{"formula": "PtSe2F", "sg": "P-1", "case": "at 600 K", "xc": "r2SCAN+rVV10", "cubic-to-harmonic force ratio in percent at classical thermal displacements": 23, "Γ_4ph as a percentage of Γ_total for heat-carrying phonons": 25, "Wigner coherence term as a percentage of total κ_L": 10}